Calculated properties

Si: silicon with 1 Cu and 1 Li added, in charge state +1, structure 2d4bb4 was studied in r²SCAN, where its E_rel (start = 0) equals -1.24 eV.

Within PBEsol, SiC: 4H-SiC with 2 Cl and 1 H added, in charge state +2, structure ec2c7b is found to have an E_rel (start = 0) of -1.16 eV.

Within PBEsol, In2O3: In2O3 with 3 O and 1 H added, in charge state −1, structure c33838 is found to have an E_rel (start = 0) of -0.10 eV.

Within PBEsol, HfO2: monoclinic HfO2 with 1 O and 3 H added, in charge state −1, structure 1bb96a is found to have an E_rel (start = 0) of -2.36 eV.